Computed values

Calculations on Y₂Pd₂O₇ [#227] with r²SCAN yield a density of 6.40 g/cm³, an energy above competing phases of -114 meV/atom and a cohesive energy of 5.45 eV/atom.
Calculations on strontium metaborate [#60] with r²SCAN yield a density of 3.35 g/cm³, an energy above competing phases of -12 meV/atom and a cohesive energy of 6.54 eV/atom.
Calculations on MgZr₄N₆ [#12] with r²SCAN yield a volume of 13 Å³ per atom.
With r²SCAN, we obtain for a LiScIrSb(331) slab [#216] (remark: may be polar) a surface energy of 1.2 J/m².